{"formula": "fragmentation of gaseous NbO(OH) into NbO and OH⁻ upon electron capture", "xc": "ωB97M-V//ωB97X-D3(BJ)", "remark": "not checked against measurements", "thermodynamic threshold energy at 0 K [eV]": 3.00}
{"formula": "otherwise H-covered Ge(001)-2×1", "case": "reaction SiH3CH3(g) → SiH3* + CH3* (dissociative adsorption) at the two atoms of one dimer (bare Ge and bare Ge), 2.56 nm² cell", "xc": "transition-state theory on HSE06-D3(BJ)//r2SCAN+rVV10", "remark": "r2SCAN+rVV10 missed its lab check on barriers", "log10 of the number of barrier crossings per second per free site from the gas at 1 Torr, 300 °C": -7.2, "log10 of the number of barrier crossings per second per free site from the gas at 1 Torr, 400 °C": -5.9, "log10 of the number of barrier crossings per second per free site from the gas at 1 Torr, 500 °C": -4.9, "log₁₀ of the first-order rate constant for reaction from the adsorbed state, in s⁻¹, at 300 °C": -1.6, "log₁₀ of the first-order rate constant for reaction from the adsorbed state, in s⁻¹, at 400 °C": 0.4, "log₁₀ of the first-order rate constant for reaction from the adsorbed state, in s⁻¹, at 500 °C": 1.9}
{"formula": "Rh/Rh(111), single adatom at a B-type step with alternating Rh and Ge edge atoms", "xc": "transition-state theory on r2SCAN+rVV10 with PBEsol's prefactor", "remark": "this method missed its lab check on barriers; the adatom is metastable, as it's lower once it enters or rearranges the surface; the slab's magnetism may be an artefact; the added element's arrangement is assumed", "terrace hopping rate per path at 25 °C [s⁻¹]": 1.2e+09, "terrace hopping rate per path at 100 °C [s⁻¹]": 5.4e+09, "terrace hopping rate per path at 250 °C [s⁻¹]": 3e+10, "terrace hopping rate per path at 400 °C [s⁻¹]": 7.7e+10}
{"formula": "5-layer stack of MoS2 in AbA CaC AbA BcB CaC stacking", "case": "sites lettered from the bottom, anions in capitals", "xc": "rev-vdW-DF2 with spin-orbit coupling", "remark": "not checked against measurements", "average electrostatic potential at the atoms of layer 2 relative to those of layer 1 (layers numbered from the bottom) [mV]": 70.0, "average electrostatic potential at the atoms of layer 3 relative to those of layer 2 (layers numbered from the bottom) [mV]": -61.6, "average electrostatic potential at the atoms of layer 4 relative to those of layer 3 (layers numbered from the bottom) [mV]": -63.1, "average electrostatic potential at the atoms of layer 5 relative to those of layer 4 (layers numbered from the bottom) [mV]": -71.2}
{"formula": "H2O adsorbed on Ni/Si-terminated NiSi(111)", "xc": "detailed balance with unit sticking on r2SCAN+rVV10//rev-vdW-DF2", "remark": "the same calculation in rev-vdW-DF2 missed its lab check on binding energies", "log10(k_des/s⁻¹) at 200 °C": 7.8, "log10(k_des/s⁻¹) at 300 °C": 9.1, "log10(k_des/s⁻¹) at 400 °C": 10.0}
{"formula": "wurtzite GaN with Y on 16.7% of the cation sites", "case": "(0001) film at -2% biaxial strain, one quasi-random Ga40Y8N48 cell, single domain", "xc": "DFT (PBEsol)", "remark": "not checked against measurements", "piezoelectric stress constant e33 [C m⁻²]": 0.87, "piezoelectric stress constant e31 [C m⁻²]": -0.67, "piezoelectric stress constant e15 [C m⁻²]": -0.48, "piezoelectric stress constant e31,f of a clamped thin film [C m⁻²]": -1.01}
{"formula": "anatase TiO2 with 2 Ga for Ti and 2 Cl for O in 8 formula units", "case": "lowest arrangement found, stress-free, space group P21, the ideal anatase cell's axes a ≤ b, single domain at 0 K and fixed strain", "xc": "DFT (PBEsol)", "remark": "the same calculation in r2SCAN+rVV10 missed its lab check; the anatase cell is probably only metastable", "orientationally averaged static dielectric constant": 25.9, "zero-frequency relative permittivity along a": 31.8, "static relative permittivity along the b axis": 31.8, "c-axis static dielectric constant": 14.3}
{"formula": "a-InGaZnO4 surface, OH coverage 6.9 nm⁻²", "case": "reaction O-H* + WF6 → O-WF5* + HF (first ligand exchange), 1.16 nm² cell", "xc": "ωB97M-V//r2SCAN+rVV10", "remark": "not checked against measurements; one patch of a glass that a learned potential made; other bonds change too", "ΔE_ads before reaction (negative if bound) [eV]": -1.80, "ΔE_rxn from the separated reactants to the separated products [eV]": -0.91, "reaction energy to the adsorbed product state, referenced to the separated reactants, before desorption [eV]": -1.69, "energy required to desorb the gaseous product [eV]": 0.77}
{"formula": "single Mo atom adsorbed on unsupported monolayer h-BN with an O-substituted B vacancy (3 rim sites occupied by O)", "case": "where it lands", "xc": "r2SCAN+rVV10", "remark": "this method missed its lab check", "atom-to-midplane distance of the sheet [Å]": 2.54}
{"formula": "freestanding (011)-oriented HfO2 thin film 8 cation layers thick, cut from the ferroelectric orthorhombic Pca2_1 phase", "case": "polar axis c, with 1 × (O added as a peroxide) on each face per 37 Å² cell", "xc": "r2SCAN+rVV10", "remark": "not checked against measurements; it may have no barrier to the lower form; only metastable", "cation sublattice layer spacing L7–L8 (L1 at the positive face of the polarization P) [Å]": 1.214}
{"formula": "gaseous AlH2(OiPr)", "case": "name: dihydrido(isopropoxo)aluminium", "xc": "ωB97M-V without VV10//ωB97X-D3(BJ)", "net dipole moment [D]": 0.99}
{"formula": "gaseous RhI(CO)3⁺", "case": "doublet, cation of: tricarbonyliodorhodium", "xc": "ωB97X-D3(BJ)", "ZPE correction [eV]": 0.697, "lowest harmonic wavenumber ν̃_min [cm^-1]": 55, "harmonic wavenumber of the highest-frequency mode [cm^-1]": 2317}
{"formula": "step in which adsorbed MoBr2 and adsorbed H react to give adsorbed MoBr and adsorbed HBr on Mo(111)", "xc": "rev-vdW-DF2", "remark": "this method puts whole depositions too far uphill", "energy of reaction with all species adsorbed separately [eV]": 2.35}
{"formula": "the reaction SiH2SiH2* → 2 SiH2* on Si-terminated NiSi2(111)", "xc": "RPBE//rev-vdW-DF2", "transition-state energy relative to the adsorbed reactant [eV]": 1.13}
{"formula": "surface reaction CHCH2CHC_ads → CCH2CHC_ads + H_ads on single-crystal Ru(0001)", "xc": "rev-vdW-DF2", "remark": "not checked against measurements", "energy of reaction with all species adsorbed separately [eV]": -0.46}
{"formula": "bare copper(111)", "case": "reaction [C6H4N3]* + Ru(EtCp)2 → EtCp* + [C6H4N3]Ru(EtCp)* (Ru(EtCp)2 = bis(ethylcyclopentadienyl)ruthenium) at a full inhibitor layer of benzotriazole (bound by benzotriazole → C6H4N3* + ½ H2; 4.7 per nm²), 1.48 nm² cell", "xc": "rev-vdW-DF2//r2SCAN+rVV10", "remark": "not checked against measurements; a surface atom is drawn up, over an unknown barrier; from a constrained structure, not a true saddle", "saddle-point energy relative to the isolated reactants [eV]": 5.92, "energy barrier with respect to the adsorbed state [eV]": 6.45}
{"formula": "β-Si3N4(0001) with 6.0 NH2 and 6.0 NH per nm²", "case": "Ge atom (bonded to 4 Cl, and to N of the surface) of intact adsorbed GeCl4, coverage 0.67 per nm²", "xc": "PBEsol ΔSCF on r2SCAN+rVV10 geometries", "remark": "its lab check passed, but had no case like this; a 3p hole stands in for the 3d one; a bond of the surface opens", "Ge 3d5/2 XPS binding energy referred to the vacuum level of the surface before adsorption and calibrated to a single measured peak [eV]": 35.28}
{"formula": "gaseous HfCl3(NHtBu)⁻", "case": "doublet, anion of: (tert-butylamido)trichlorohafnium", "xc": "ωB97X-D3(BJ)", "Hirshfeld spin population on the tert-butylamido ligand": 0.06}
{"formula": "amorphous indium gallium zinc oxide with an atomic ratio of In:Ga:Zn = 3:1:2", "case": "O atom (bonded to 2 In and 1 Zn; 2.82 Å from the defect) at interstitial H (charge -1; as H on metal; nearest metals In at 1.7 Å, Ga at 2.9 Å, In at 3.0 Å, In at 3.4 Å and In at 3.4 Å)", "xc": "HSE06 on r2SCAN geometries", "remark": "such values missed their lab check; a learned potential made the glass; usually not the lowest form at this charge", "¹⁷O quadrupolar coupling constant C_Q [MHz]": 3.77}
{"formula": "α-cristobalite SiO2(101) with 4.9 single silanols per nm²", "case": "etch step (*O)2HfF2 + H2O(g) → (*O)HfF2(OH) + *OH (H2O breaking the Hf-O back bond; once the site has reacted with 1 HF; Hf in place of the reacting Si atom; the site also has a dative bond to *OH), 1.63 nm² cell", "xc": "HSE06-D3(BJ)//r2SCAN+rVV10", "remark": "r2SCAN+rVV10 missed its lab check on barriers", "reaction barrier measured from the adsorbed initial state [eV]": 0.98, "ΔETS vs. isolated reactants [eV]": 0.08, "reverse energy barrier ΔE‡ relative to an intermediate [eV]": 0.04}
{"formula": "addition MoO2Cl2(g) + H2O(g) → MoO(OH)2Cl2(g)", "xc": "transition-state theory with Eckart tunneling on PBE0-D3(BJ)//ωB97X-D3(BJ)", "remark": "not checked against measurements; may be far slower at low pressure", "log10 of the bimolecular rate constant in cm³/(molecule·s) at 100 °C (high-pressure limit)": -23.0, "log10 of the bimolecular rate constant in cm³/(molecule·s) at 200 °C (high-pressure limit)": -21.2, "log10 of the bimolecular rate constant in cm³/(molecule·s) at 300 °C (high-pressure limit)": -19.9, "log10 of the bimolecular rate constant in cm³/(molecule·s) at 400 °C (high-pressure limit)": -18.9}
{"formula": "gaseous PH2(iPr)", "case": "name: isopropylphosphine", "xc": "ωB97M-V without VV10//ωB97X-D3(BJ)", "net dipole moment [D]": 1.22}
{"formula": "interstitial H at the Σ5 (310)[001] symmetric tilt grain boundary in CsCl-type NiAl", "case": "1.29 solute atoms per nm²", "xc": "DFT (PBEsol)", "remark": "not checked against measurements", "E_seg (best site, relative to the matching site in bulk NiAl, negative if bound) [eV]": -0.75}
{"formula": "gas-phase ion-pair formation e⁻ + BCl2(OEt) → BCl2⁻ + OEt⁺ (rearranged) + e⁻", "xc": "r2SCAN-D4//ωB97X-D3(BJ)", "remark": "not checked against measurements", "thermodynamic threshold energy at 0 K [eV]": 10.78}